First-principles data

## Mg4CI4 in I4/mmm
LDA results
calculated minimum vertical band gap: 0.602 eV

## SrBaF4 in P4/mmm, +2% isotropic strain within the (100) plane
PBE results
cell parameter along the c axis: 6.229 Å
theoretical density: 4.373 g cm⁻³
avg. NN distance r_NN: 2.607 Å
shortest Ba nearest-neighbour distance: 2.680 Å
maximum first-shell bond length around barium: 2.724 Å
ε_zz (z normal to the (100) plane): -1.728 %